Computed values

DFT-PBEsol gives the (100) surface of RhPt5 [Cmmm] (9.7 Å film) a vacuum work function of 5.72 eV.

DFT-r2SCAN predicts that the (010) surface of Ti5Nb [Amm2] (6.5 Å film) has a vacuum work function of 3.33 eV.

DFT-r2SCAN predicts that Co3PtNi3 (0001) [P63/m] (film thickness 6.1 Å) has a vacuum work function of 5.02 eV.

DFT-r2SCAN gives TaRu5 (10-10) [P-62m] (film thickness 8.2 Å) a vacuum work function of 4.49 eV.

DFT (LDA) gives a sheet of HfZr2Se2Te4 [Cm] (1 layer) (remark: doubtful) a vacuum work function of 5.02 eV.

DFT-r2SCAN gives YAuCuSi2 (100) [I-4m2] (film thickness 10.1 Å) a vacuum work function of 4.21 eV.

DFT-PBEsol gives the (10-10) surface of CoCuSn6 [R-3] (5.3 Å film) a vacuum work function of 4.51 eV.

DFT (LDA) predicts that CaFeNiSi2 (100) [I-4m2] (film thickness 11.6 Å) has a vacuum work function of 4.24 eV.